First-principles data

[DD-r2SCAN] monoclinic HfO2 (P21/c), Li on Hf's site, net spin 3 μB at charge +2 and 2 μB at charge +1 (remark: the same atoms are lower as another defect; the spin is unsure; such values missed their lab check): 1D effective phonon energy ħΩ, charge +2, +2/+1 CCD = 26 meV, E(q = +1, R_eq of q = +2) − E(q = +1, R_eq of q = +1) = 1.36 eV, Huang–Rhys factor for lattice relaxation after the charge-state change +2 → +1, evaluated in charge state +1 = 41, 1D effective phonon energy ħΩ, charge +1, +2/+1 CCD = 29 meV, photoluminescence linewidth at 0 K for recombination of a conduction-band electron with the defect in charge state +2 = 0.55 eV